HISS run on interstitial C near the interface of SiO2 with the ±c faces of 4H-SiC, 2.2 Å into the amorphous SiO2 from interface 2, the C face, (000-1), of 4H-SiC against SiO2, bonded to 2 O + 1 Si at charge +2, bonded to 1 O + 2 Si at charge -2 (remark: one site in one model; one charge is only metastable; the same calculation in HSE06 missed its lab check) finished: transition level above valence band of 4H-SiC (-1/-2) = 4.72 eV